According to PBEsol, Pt2Ni2SiGe3 (Pm, No. 6) has a shortest distance from Pt to its first shell of neighbours of 2.409 Å and a longest distance from Pt to its first shell of neighbours of 2.907 Å.
At the PBEsol level, Pt2GeSi (Pm, No. 6) shows a shortest distance from Pt to its first shell of neighbours of 2.399 Å and a longest distance from Pt to its first shell of neighbours of 3.054 Å.
At the r2SCAN level, Pt3IrSi4 (Cm, No. 8) shows a shortest distance from Pt to its first shell of neighbours of 2.410 Å and a longest distance from Pt to its first shell of neighbours of 2.958 Å.
At the PBEsol level, PtPd3Ge4 (Pm, No. 6) shows a shortest distance from Pt to its first shell of neighbours of 2.482 Å and a longest distance from Pt to its first shell of neighbours of 2.965 Å.
At the PBE level, PtNi3Ge2Si2 (P4mm, No. 99) (-3% (001) biaxial strain) (remark: doubtful) shows a shortest distance from Pt to its first shell of neighbours of 2.457 Å.